Mo2GaC(0001) (P63/mmc)/Ta2Si(101) (I4/mcm) interface, fit 2 / r²SCAN+rVV10 / interface separation energy 4.77 J/m2 / shortest distance across the interface 2.45 Å / work function difference (Mo2GaC minus Ta2Si) 0.674 eV
Ca2GeO4(010) (Pnma)/HfZrO4(10-2) (P21) [ferroelectric hafnia (210)] interface / r²SCAN+rVV10 / interface separation energy 2.28 J/m2 / shortest distance across the interface 2.01 Å / interfacial dipole shift -0.889 eV
ScZr6N8 [Fm-3m] / r²SCAN / film strain on (001) diamond for the best lattice match with symmetry preserved 21.6 % / smallest supercell area lattice-matched to diamond(001) within 2% 82 Å² / in-plane strain for the best simple symmetry-conserving match to (001)-oriented diamond 21.6 % / lattice-mismatch strain for the best simple fit to a diamond(001) substrate 21.6 %
Cmcm ZrSi2(001) on P63/mmc BaAgP(10-12) / r²SCAN+rVV10 with HSE06 band edges (remark: this method failed a lab check: a barrier's change between two metals on one substrate) / electron barrier height 0.347 eV / hole barrier height 0.388 eV
P63/mcm Ti5Si3(10-10) on Cmc21 BaZnF4(010) / r²SCAN+rVV10 (remark: this method failed a lab check: work of separation) / interface separation energy 1.31 J/m2
P63/mmc TiSe(10-10) on I4/mmm MoSi2(001) / r²SCAN+rVV10 / interface separation energy 1.61 J/m2 / shortest distance across the interface 2.31 Å / work function difference (TiSe minus MoSi2) -0.641 eV
Li2CN2(101) (I4/mmm)/MgGeN2(100) (Pna21) interface / r²SCAN+rVV10 / interface separation energy 1.13 J/m2 / shortest distance across the interface 1.82 Å / interfacial dipole shift -2.55 eV
Ta5B6(111) (Cmmm)/SrAgP(10-10) (P63/mmc) interface / r²SCAN+rVV10 / shortest distance across the interface 1.97 Å / interfacial dipole shift 0.985 eV